{"formula": "YSAG (Al3O12Sc2Y3)", "case": "neutral antisite Sc on the Y sublattice, 80-atom cell", "xc": "hybrid DFT (HSE06)", "average outward breathing displacement of the defect's nearest neighbours [Å]": -0.064, "displacement d_max of the most displaced host atom [Å]": 0.105}
{"formula": "orthorhombic BrEuI", "sg": "#62", "case": "neutral vacant Br site, 24-atom cell", "xc": "DFT (PBEsol)", "average outward breathing displacement of the defect's nearest neighbours [Å]": -0.008, "displacement d_max of the most displaced host atom [Å]": 0.152}
{"formula": "monoclinic Al3NbRu6Ti2", "sg": "#12", "case": "neutral antisite Al on the Ti sublattice, 24-atom cell", "xc": "DFT (r2SCAN)", "average outward breathing displacement of the defect's nearest neighbours [Å]": -0.022, "displacement d_max of the most displaced host atom [Å]": 0.031}
{"formula": "rhombohedral C4MoNbTi6", "sg": "#160", "case": "neutral antisite Nb on the Ti sublattice (site 2 of 2), 24-atom cell", "xc": "DFT (r2SCAN)", "average outward breathing displacement of the defect's nearest neighbours [Å]": 0.017, "displacement d_max of the most displaced host atom [Å]": 0.021}
{"formula": "monoclinic ordered Sn0.6Ge0.4", "sg": "#5", "case": "neutral vacant Sn site (site 6 of 6), 30-atom cell", "xc": "DFT (r2SCAN)", "average outward breathing displacement of the defect's nearest neighbours [Å]": -0.419, "displacement d_max of the most displaced host atom [Å]": 0.643}
{"formula": "In6Al2P7Sb", "sg": "R3m", "case": "neutral P-on-In antisite (site 4 of 6), 48-atom cell", "xc": "DFT (r2SCAN)", "average outward breathing displacement of the defect's nearest neighbours [Å]": -0.038, "displacement d_max of the most displaced host atom [Å]": 0.110}
{"formula": "Ba2AuGa3Ge4", "sg": "P-4m2", "case": "neutral Ga vacancy (5-fold site), 40-atom cell", "xc": "DFT (r2SCAN)", "average outward breathing displacement of the defect's nearest neighbours [Å]": -0.023, "displacement d_max of the most displaced host atom [Å]": 0.078}
{"formula": "CInNb2 MAX phase", "sg": "#194", "case": "neutral vacant C site, 32-atom cell", "xc": "DFT (PBEsol)", "average outward breathing displacement of the defect's nearest neighbours [Å]": -0.025, "displacement d_max of the most displaced host atom [Å]": 0.043}
{"formula": "cubic CoMgRhSi", "sg": "#216", "case": "neutral antisite Co on the Mg sublattice, 32-atom cell", "xc": "DFT (r2SCAN)", "average outward breathing displacement of the defect's nearest neighbours [Å]": -0.055, "displacement d_max of the most displaced host atom [Å]": 0.083}
{"formula": "trigonal AgAl6CuNi2", "sg": "#156", "case": "neutral vacant Ni site (site 1 of 2), 40-atom cell", "xc": "DFT (r2SCAN)", "average outward breathing displacement of the defect's nearest neighbours [Å]": -0.003, "displacement d_max of the most displaced host atom [Å]": 0.200}
{"formula": "orthorhombic Au3Ca2Y", "sg": "#65", "case": "neutral antisite Au on the Y sublattice, 24-atom cell", "xc": "DFT (r2SCAN)", "average outward breathing displacement of the defect's nearest neighbours [Å]": 0.553, "displacement d_max of the most displaced host atom [Å]": 0.620}
{"formula": "orthorhombic Co2N", "sg": "#60", "case": "neutral antisite Co on the N sublattice, 24-atom cell", "xc": "DFT (PBEsol)", "average outward breathing displacement of the defect's nearest neighbours [Å]": 0.244, "displacement d_max of the most displaced host atom [Å]": 0.699}
{"formula": "triclinic Pd13Pt2", "sg": "#2", "case": "neutral vacant Pd site (site 6 of 7), 30-atom cell", "xc": "DFT (r2SCAN)", "average outward breathing displacement of the defect's nearest neighbours [Å]": -0.047, "displacement d_max of the most displaced host atom [Å]": 0.072}
{"formula": "triclinic HS2Sb", "sg": "#2", "case": "neutral vacant H site, 32-atom cell", "xc": "r2SCAN+D3(BJ)", "average outward breathing displacement of the defect's nearest neighbours [Å]": -0.182, "displacement d_max of the most displaced host atom [Å]": 0.249}
{"formula": "cubic AlPdTiZn", "sg": "#216", "case": "neutral antisite Ti on the Pd sublattice, 32-atom cell", "xc": "DFT (r2SCAN)", "average outward breathing displacement of the defect's nearest neighbours [Å]": 0.029, "displacement d_max of the most displaced host atom [Å]": 0.084}
{"formula": "monoclinic MoRu5Ta2W2", "sg": "#10", "case": "neutral vacant Ru site (next to 2 Mo, 5 Ru, 2 Ta and 4 W), 30-atom cell", "xc": "DFT (r2SCAN)", "average outward breathing displacement of the defect's nearest neighbours [Å]": -0.053, "displacement d_max of the most displaced host atom [Å]": 0.140}
{"formula": "TaRuGe", "sg": "P-6m2", "case": "neutral Ru vacancy, 36-atom cell", "xc": "DFT (r2SCAN)", "average outward breathing displacement of the defect's nearest neighbours [Å]": -0.185, "displacement d_max of the most displaced host atom [Å]": 0.185}
{"formula": "monoclinic As2Be", "sg": "#14", "case": "neutral vacant As site (site 3 of 4), 48-atom cell", "xc": "DFT (r2SCAN)", "average outward breathing displacement of the defect's nearest neighbours [Å]": 0.055, "displacement d_max of the most displaced host atom [Å]": 0.342}
{"formula": "TaSn3Se8", "sg": "P-3m1", "case": "neutral Sn vacancy (site 2 of 2), 36-atom cell", "xc": "r2SCAN+D3(BJ)", "average outward breathing displacement of the defect's nearest neighbours [Å]": -0.047, "displacement d_max of the most displaced host atom [Å]": 0.074}
{"formula": "tetragonal As3Cu4GeSr2", "sg": "#115", "case": "neutral vacant As site (5-fold site), 30-atom cell", "xc": "DFT (r2SCAN)", "average outward breathing displacement of the defect's nearest neighbours [Å]": -0.076, "displacement d_max of the most displaced host atom [Å]": 0.294}
{"formula": "orthorhombic Ga2Se3", "sg": "Imm2", "case": "neutral Ga vacancy, 45-atom cell", "xc": "DFT (r2SCAN)", "average outward breathing displacement of the defect's nearest neighbours [Å]": -0.103, "displacement d_max of the most displaced host atom [Å]": 0.353}
{"formula": "tetragonal Pd5SiSn", "sg": "#123", "case": "neutral vacant Sn site, 28-atom cell", "xc": "DFT (r2SCAN)", "average outward breathing displacement of the defect's nearest neighbours [Å]": -0.018, "displacement d_max of the most displaced host atom [Å]": 0.066}
{"formula": "orthorhombic Al3As6Ga2In", "sg": "#25", "case": "neutral antisite In on the As sublattice (next to 4 Al), 24-atom cell", "xc": "DFT (r2SCAN)", "average outward breathing displacement of the defect's nearest neighbours [Å]": 0.159, "displacement d_max of the most displaced host atom [Å]": 0.170}
{"formula": "monoclinic Al5NbTi4", "sg": "#8", "case": "neutral vacant Al site (next to 5 Al and 7 Ti), 30-atom cell", "xc": "DFT (r2SCAN)", "average outward breathing displacement of the defect's nearest neighbours [Å]": -0.010, "displacement d_max of the most displaced host atom [Å]": 0.115}